Computed values

Task: estimate the rev-vdW-DF2 result for bond cleavage in HCOOH* yielding COOH* and H* on the (111) facet of Ir after preadsorption of 1.9 C5H4Et per nm² (1.61 nm² cell).
Answer: C-H separation at the saddle point for the dissociating bond 1.21 Å, magnitude of the TS imaginary frequency with the slab atoms held fixed 201 cm^-1, total net Bader charge of the adsorbed species in the TS geometry -0.47 e and ZPE correction to the forward barrier -0.08 eV